Simulation summary

| crystal | symmetry | case | functional | remark | result | lab value |
|---|---|---|---|---|---|---|
| HgBe₃S₂Se₂ | Pmm2, no. 25 | (001) biaxial strain, ε = +0.8% | LDA | - | calculated direct band gap 1.534 eV | - |
| KNaS | Pnma, no. 62 | - | HSE06 | - | calculated direct band gap 2.554 eV | - |
| InAl5AsSb5 | P3m1 | +3% biaxial strain in the (11-20) plane | TM | - | calculated direct band gap 0.411 eV | - |
| TiRuFeGe | F-43m, no. 216 | - | HSE06 | - | calculated direct band gap 1.493 eV | - |
| LiBeBi | P6₃mc, no. 186 | - | HSE06 | - | calculated direct band gap 1.272 eV | - |
| Y₄Cu₄O₄SSe₃ | P4mm, no. 99 | - | optB86b-vdW | - | calculated direct band gap 1.497 eV | - |
| SiBr₄ | I-42m, no. 121 | at p = 1 GPa | DD-RSH-CAM | - | calculated direct band gap 7.285 eV | - |
| Cs₂TaSBr₅ | I4mm, no. 107 | - | DD-r2SCANH | - | calculated direct band gap 4.218 eV | - |
| KNaTa2O6 | Fm-3m | -4.5% biaxial strain in the (001) plane | HSE06 | - | calculated direct band gap 3.758 eV; elastic strain energy 100.0 meV atom⁻¹; mean in-plane stress (negative in compression) -31.41 GPa | - |
| Sr₃Ti₂ZrO₉ | P-3m1, no. 164 | (0001) in-plane biaxial strain of +2.4%, no out-of-plane cell relaxation | HSE03 | - | calculated direct band gap 3.461 eV | - |
| CsNaCdSe₂ | I-4m2, no. 119 | in the unit cell of CsNaCdS₂ | HSE06 | - | calculated direct band gap 2.367 eV | - |
| KAuO₂ | Cmcm, no. 63 | (001) in-plane biaxial strain of +1.5%, no out-of-plane cell relaxation | optB88-vdW | - | calculated direct band gap 1.754 eV | - |
| InGa₂Al₂As₅ | I-4m2, no. 119 | - | HSE06 | - | calculated direct band gap 1.473 eV | - |
| In₆NP₄As | P3m1, no. 156 | - | LC-ωPBE | - | calculated direct band gap 4.225 eV | - |
| In₃AsS₃ | Cm, no. 8 | - | RS-DDH | - | calculated direct band gap 1.366 eV | - |
| MgCd₂S₃ | P-3m1, no. 164 | - | PBEsol | - | calculated direct band gap 1.409 eV | - |
| Rb₄Na₂PAs | P-6m2, no. 187 | - | r2SCANh | - | calculated direct band gap 0.963 eV | - |
| Cu2SiO3 | Cmc21 | +1.6% biaxial strain in the (100) plane | HSE06+D3(BJ) | - | calculated direct band gap 2.716 eV; elastic strain energy 6.520 meV atom⁻¹; mean in-plane stress (negative in compression) 5.320 GPa | - |
| Al2Tl2SSe3 | P3m1 | - | vdW-DF | doubtful: the gap is so narrow that the bands may be crossed or inverted | calculated direct band gap 1.420 eV | - |
| ScIn2YN4 | R3m | - | LDA | - | calculated direct band gap 1.301 eV | - |
| chalcopyrite ZnSnAs₂ | - | uniaxial [001] strain of -2.4% | M08-SO | - | calculated direct band gap 1.881 eV | unstrained ZnSnAs2 (chalcopyrite, I-42d): band gap 0.73 eV (300 K) |
| CsLaSe2O8 | P-3m1 | on the lattice of CsLaS2O8 | PBE0 | - | calculated direct band gap 7.069 eV | - |
| α-quartz GeO₂ | - | [1-100]–[11-20] shear strain: +6.75% | GW (G₀W₀@r2SCAN) | - | calculated direct band gap 6.468 eV | unstrained GeO2 (hexagonal, quartz type, P3121): band gap 6.6 eV |
| LiBeSb | P6₃mc, no. 186 | - | r2SCAN | - | calculated direct band gap 1.469 eV | - |